Calculated properties

[HSE06] HfSnPtSe₆, two-dimensional crystal: electron affinity = 4.66 eV
[HSE06] InAl₃P₂As₂ (112̄0) (#160), thickness t = 4.0 Å: electron affinity = 3.46 eV
[HSE06] ordered PbS₀.₂Te₀.₈ (010) (#12), thickness t = 4.5 Å: electron affinity = 3.28 eV
[r2SCAN] WMoSSe3 (Pm), sheet, 1 layer (remark: doubtful): electron affinity = 4.12 eV
[PBEsol] GaCl3, sheet (remark: doubtful: two programs disagree under PBEsol): electron affinity = 3.91 eV
[HSE12s] CaYCuTe3 (P21/m), (010) surface, 6.3 Å film: electron affinity = 3.67 eV
[r2SCAN] Mg5S4Se (I4/mmm), (100) surface, 3.7 Å film: electron affinity = 3.03 eV
[HSE06] TlSe-type TlInTe₂ (101), thickness t = 5.4 Å: electron affinity = 3.75 eV
[HSE06] Mg₂Si₃O₈ (110) (#12), thickness t = 4.7 Å: electron affinity = 3.02 eV
[r²SCAN+rVV10+SOC] NbPo₂H (#160), two-dimensional crystal, 2 monolayers: electron affinity = 3.55 eV
[HSE06] Rb2SrSn2Se4 (C2/m), (010) surface, 6.3 Å film: electron affinity = 2.58 eV
[PBEsol] BaMgAsF (100) (#129), thickness t = 8.7 Å: electron affinity = 2.44 eV